First-principles data

Q: What does PET-MAD-S 1.6 (machine-learned potential) give for KPF$_6$ (space group #225)?
A: The formation energy is -3.01 eV per atom.
When KPF6 (phase not stated) is measured, the formation enthalpy is -2350.6 kJ/mol.

Q: What does DSH give for ScAg2InO4 (space group P-3m1)?
A: The calculated energy gap is 2.91 eV.

Q: What does r2SCAN+rVV10 give for MgZrCo4 (space group F-43m)?
A: The average DOS within approximately ±0.2 eV of the Fermi level is 1.099 states/eV per atom, the electron spin polarization in an energy window around E$_F$ is -52.84 % and the highest spin magnetic moment among all atomic sites is 1.605 μ_B.

Q: What does PET-MAD-S 1.6 (machine-learned potential) give for the W-Mo compound WMo$_2$ (space group #129)?
A: The formation energy is 0.00 eV per atom.

Task: estimate the r2SCAN+D3(BJ) result for 4Hb-TaS$_2$ (space group #194) (-0.75% equibiaxial strain in (11-20)).
Answer: c 23.59 angstrom, theoretical density 7.173 g/cc, mean nearest-neighbour distance 2.458 angstrom, shortest bond length from S to its first coordination sphere 2.454 angstrom, longest S–neighbour distance in the first coordination sphere 2.468 angstrom and strain perpendicular to the (11-20) plane 0.254 %
Experimentally, unstrained TaS2 (4Hb, P63/mmc) has a = 3.332, c = 23.62 Å. Experimentally, unstrained TaS2 (trigonal) has a density of 7.1 g/cm³ (powder, pyknometric).

Q: What does DFT (PBEsol) give for mercury tin fluoride (HgSnF$_6$) (space group #148) (cell parameters taken from HgPbF$_6$)?
A: The ε(0) is 7.0.

Task: estimate the DFT-LDA result for magnesium silver aluminum telluride (Mg$_2$AgAlTe$_4$) (space group #121).
Answer: formation energy -0.55 eV per atom

Q: What does hybrid DFT (HSE06) give for the Nb-Ru compound NbRu (space group #59)?
A: The calculated energy gap is 0.00 eV.

Task: estimate the DFT-LDA result for Pb4SSe2Te (space group P4/mmm) (-1% biaxial strain in the (001) plane).
Answer: ΔE vs. the undeformed cell 2.896 meV per atom and average in-plane normal stress (+ tensile, − compressive) -1.722 GPa

Task: estimate the DFT (PBEsol) result for Th2NAsO (space group P3m1).
Answer: formation energy -2.32 eV per atom

Q: What does optB88-vdW give for AlGa2PAs2 (space group I-4m2)?
A: The mean atomic volume is 22.6 Å3/atom.

Q: What does DFT (PBEsol) give for ScP (space group P63/mmc)?
A: The basal-plane resistivity due to electron-phonon scattering at 300 K is 16.61 μΩ cm, the phonon contribution to the c-axis resistivity at 300 K is 24.28 μΩ cm, the e-ph coupling constant is 0.135 and the electron mean free path at 300 K is 21.67 nm.